DFT results

Fe-Pt compound Fe2Pt7 (P-31m); DFT-PBEsol; average volume per atom 14.4 Å3/atom
gold lead phosphide AuPb4P2 (C2/m); hybrid DFT (HSE06); average volume per atom 27.9 Å3/atom